Y2NiRuAl [Imm2] was studied in r²SCAN, where its interband imaginary permittivity ε″ at 3 eV equals 16 and its interband imaginary permittivity ε″ at 5 eV equals 6.1.
D019 ZrNi3 [P6_3/mmc] was studied in r²SCAN, where its interband imaginary permittivity ε″ at 0.5 eV equals 19, its interband imaginary permittivity ε″ at 0.75 eV equals 29, its interband imaginary permittivity ε″ at 1 eV equals 30, its interband imaginary permittivity ε″ at 1.25 eV equals 37, its interband imaginary permittivity ε″ at 1.5 eV equals 47 and its interband imaginary permittivity ε″ at 2 eV equals 33.
Ag5Au6Zn [Cmmm] was studied in r²SCAN, where its interband imaginary permittivity ε″ at 0.5 eV equals 45, its interband imaginary permittivity ε″ at 0.75 eV equals 14, its interband imaginary permittivity ε″ at 1 eV equals 10, its interband imaginary permittivity ε″ at 1.25 eV equals 8.8, its interband imaginary permittivity ε″ at 1.5 eV equals 4.9 and its interband imaginary permittivity ε″ at 2 eV equals 2.2.
Within r2SCAN+rVV10, Sr2Pd3BiSb4 [P-4m2] is found to have an interband imaginary permittivity ε″ at 0.5 eV of 53, an interband imaginary permittivity ε″ at 0.75 eV of 29, an interband imaginary permittivity ε″ at 1 eV of 21, an interband imaginary permittivity ε″ at 1.25 eV of 19, an interband imaginary permittivity ε″ at 1.5 eV of 16 and an interband imaginary permittivity ε″ at 2 eV of 17.
MgSc2S3 [P-3m1] was studied in r²SCAN, where its interband imaginary permittivity ε″ at 3 eV equals 0.84 and its interband imaginary permittivity ε″ at 5 eV equals 6.3.
Ca3Mg2Al7 [R-3m] was studied in r²SCAN, where its interband imaginary permittivity ε″ at 0.5 eV equals 83, its interband imaginary permittivity ε″ at 0.75 eV equals 59, its interband imaginary permittivity ε″ at 1 eV equals 42, its interband imaginary permittivity ε″ at 1.25 eV equals 35, its interband imaginary permittivity ε″ at 1.5 eV equals 26 and its interband imaginary permittivity ε″ at 2 eV equals 24.
Zr6IrSe2 [P-62m] was studied in r²SCAN, where its interband imaginary permittivity ε″ at 3 eV equals 13 and its interband imaginary permittivity ε″ at 5 eV equals 8.6.
Sc5Au4Al [P4/mmm] was studied in r²SCAN, where its interband imaginary permittivity ε″ at 3 eV equals 8.6 and its interband imaginary permittivity ε″ at 5 eV equals 7.2.
Within r²SCAN, Ba2ZnGa3Sn4 [P-4m2] is found to have an interband imaginary permittivity ε″ at 0.5 eV of 37, an interband imaginary permittivity ε″ at 0.75 eV of 29, an interband imaginary permittivity ε″ at 1 eV of 19, an interband imaginary permittivity ε″ at 1.25 eV of 18, an interband imaginary permittivity ε″ at 1.5 eV of 22 and an interband imaginary permittivity ε″ at 2 eV of 28.
TbCo9Si4 [I4/mcm] was studied in r²SCAN, where its interband imaginary permittivity ε″ at 3 eV equals 12 and its interband imaginary permittivity ε″ at 5 eV equals 9.1.
Within r²SCAN, Ca2NiRh4B4 [Fmmm] is found to have an interband imaginary permittivity ε″ at 3 eV of 11 and an interband imaginary permittivity ε″ at 5 eV of 7.7.
Within r²SCAN, Au2ZnSb [C2/m] is found to have an interband imaginary permittivity ε″ at 3 eV of 8.5 and an interband imaginary permittivity ε″ at 5 eV of 5.3.
Y2Pd4Ga3Sn [P-4m2] was studied in r²SCAN, where its interband imaginary permittivity ε″ at 3 eV equals 8.6 and its interband imaginary permittivity ε″ at 5 eV equals 6.3.
Within r²SCAN, ThCu4Au [F-43m] is found to have an interband imaginary permittivity ε″ at 3 eV of 12 and an interband imaginary permittivity ε″ at 5 eV of 11.
MgNiSi [Pnma] was studied in r²SCAN, where its interband imaginary permittivity ε″ at 3 eV equals 9.9 and its interband imaginary permittivity ε″ at 5 eV equals 7.2.
SrRhGe [P4/nmm] was studied in r2SCAN+rVV10, where its interband imaginary permittivity ε″ at 3 eV equals 9.0 and its interband imaginary permittivity ε″ at 5 eV equals 4.5.